First-principles data

crystal	symmetry	system	method	E_surf [J/m^2]
Na₅Ta₁₂N₂₀	C2/m, No. 12	(101) slab	r²SCAN	0.98
YCuI4	P4/nbm	(110) surface	r²SCAN+D4	0.16